Computed values

rev-vdW-DF2 run on CH3N(CH3)CH2CH2N adsorbate on the Co/Si-terminated CoSi2(110) facet finished: minimum adsorbate–surface N–Co distance = 2.27 angstrom, minimum adsorbate–surface N–Si distance = 1.75 angstrom, max. C-N bond length (adsorbate) = 1.50 angstrom, C-C bond length of the adsorbed species = 1.53 angstrom